Computed values

Calculations on Bi segregated to the coincidence interface between Cu(111) and Al-terminated wurtzite AlN(0001) (one impurity atom per 0.72 nm², near-coincidence match of 13:9 surface cells, in-plane rotation 13.9°, misfit accommodated by straining AlN -2.2% and -2.2%) with r2SCAN (remark: not checked against measurements; an idealized interface, with no sites tried inside the AlN; the conductor would break within itself first; includes a transfer of charge that parted faces wouldn't have) yield a ΔE_seg^s, bulk Cu substitutional site → AlN fracture surface (negative if segregation is favored) of -4.09 eV.